[B3LYP-D4/C-PCM] Ge-H bond cleavage in GeH(SiH3)F-H (a cluster model of SiGe) by F⁻ in aqueous solution, associative pathway, 3 additional explicit waters, etchant concentration 1 mol/L (remark: this method missed its lab check; ωB97M-V's barriers for Ge and SiGe are far above those from measured etch rates): increase in Gibbs energy at 25 °C across the pair of points setting the barrier in ωB97M-V = 147.8 kJ/mol